Simulation summary

SrAgSbS3 (P2_1/m, no. 11)
functional: r2SCAN
volume: 24.2 Å³ per atom

KLiHgBr4 (P2_1/m, no. 11)
functional: r2SCAN+rVV10
energy of formation: -1.26 eV per atom

KCdPuTe3 (Cmcm, no. 63)
functional: r2SCAN+rVV10
electron mass (along c): 1.9 m_e
electron mass (along a): 6.6 m_e

Au2SCl2 (P-1)
functional: r2SCAN+rVV10
mean electron mass: 0.65 electron masses

ZnMn2(PO4)2·H2O (P2_1/c, no. 14)
functional: r2SCAN+U
net moment: 0.00 μB per atom

PaVO5 (C2/c, no. 15)
functional: r2SCAN
volume: 17.1 Å³ per atom

Tl2MgCrF6 (I4/mmm, no. 139)
functional: r2SCAN+U
volume: 14.3 Å³ per atom

EuCuScSe2S (Cmcm, no. 63)
functional: r2SCAN shifted to the HSE06 gap
refractive index at 589 nm (along a): 2.75
refractive index at 589 nm (along b): 2.94
refractive index at 589 nm (along c): 3.01

HfZrSi (Fmmm, no. 69)
functional: r2SCAN
energy of formation: -0.81 eV per atom

W5N6 (P63/mcm)
functional: r2SCAN
colour CIELAB (L*): 75
colour CIELAB (a*): -1
colour CIELAB (b*): 4
colour CIELAB (C*): 4

PdTe2O5 (C2/c, no. 15)
functional: HSE06
theoretical least direct gap: 2.59 eV
theoretical band gap with spin-orbit coupling: 2.57 eV
theoretical least direct gap with spin-orbit coupling: 2.57 eV

Li2Ag2MgCl6 (C2/m, no. 12)
functional: r2SCAN
hole mass (at 12° from c): 1.3 m_e
hole mass (along b): 4.5 m_e
hole mass (at 12° from the normal to the bc plane): 5.2 m_e

Ba4YIr3O12 (C2/m, no. 12)
functional: HSE06
theoretical least direct gap: 1.26 eV

SrZnF4 (I41/a)
functional: HSE06
theoretical least direct gap: 7.61 eV
theoretical band gap with spin-orbit coupling: 7.60 eV

CsHgSbTe3 (Cmc2_1, no. 36)
functional: r2SCAN+rVV10
nearest neighbours (Hg–Te): 2.79 Å
nearest neighbours (Sb–Te): 2.91 Å
nearest neighbours (Cs–Te): 3.85 Å

Mg2Pd3In (P-3m1)
functional: r2SCAN
energy of formation: -0.71 eV per atom